RPBE gives Cl at the Σ5 (310)[001] symmetric tilt grain boundary in fcc Rh (one solute atom per 0.91 nm²) (remark: the same calculation in r2SCAN missed its lab check) a segregation energy from a substitutional site in bulk Rh (negative if bound) (most stable site) of -1.46 eV.